Calculated properties

r2SCAN with broken-symmetry determinants gives the neutral OV center in 3C-SiC under (+1.5, −0.5, 0)% strain a triplet-to-singlet excitation energy of 0.19 eV.